Computed values

formula; symmetry; method; E_form [eV per atom]
Si8 Ta6 Ti1 Zr3; P1; MACE-MPA-0 (machine-learned potential); -0.77